BeMnO$_2$ [#122]
functional: r2SCAN+SOC
remark: not the ground state
magnetic moment: 1.25 μB per atom

Fe$_5$GaIn$_2$ [#123], under an applied pressure of 20 GPa
functional: PBEsol+DMFT
computed band gap: 0.00 eV

KTlCl$_2$ [#166]
functional: PBEsol
elastic constant C33: 28.20 GPa
elastic constant C44: 14.84 GPa
Poisson's ratio (Hill average): 0.315
longitudinal speed of sound in a polycrystal: 2.793 km/s
transverse speed of sound in a polycrystal: 1.452 km/s
elastic Debye temperature: 153.8 K

Au$_2$SnSb [#123], uniaxial [110] strain of +0.8%
functional: PET-MAD-S 1.6 (machine-learned potential)
energy relative to the unstrained cell: 0.458 meV/atom
uniaxial stress, positive in tension: 0.829 GPa

Pb$_2$SnTiO$_6$ [#160]
functional: SCAN
remark: doubtful: it includes the strain energy of another functional's geometry
energy relative to the Fm-3m structure: -13.96 meV/atom

antiperovskite Ni$_3$GaC
functional: SOGGA
Poisson's ratio (Hill average): 0.349
longitudinal speed of sound in a polycrystal: 6.327 km/s
transverse speed of sound in a polycrystal: 3.046 km/s
elastic Debye temperature: 468.2 K

SrTiV$_2$O$_8$ [#164], (11-20)-plane biaxial strain: +3.6%, cell clamped out of plane
functional: HSE06
computed band gap: 3.71 eV

HfNbPtS$_6$ [#156], uniaxial [11-20] strain of +1%
functional: HSE06+D3(BJ)
computed band gap: 0.00 eV